First-principles data

| Formula | System | Method | Shortest adsorbate-surface Cl···Cl contact (non-bonded) [Å] | Largest B-Cl bond length change, adsorbed minus free molecule [Å] |
|---|---|---|---|---|
| BCl3 adsorbed on α-cristobalite SiO2(101) with 4.9 Cl per nm² | not dissociated, surface concentration 0.61E14 cm-2 | r2SCAN+rVV10 | 3.48 | 0.002 |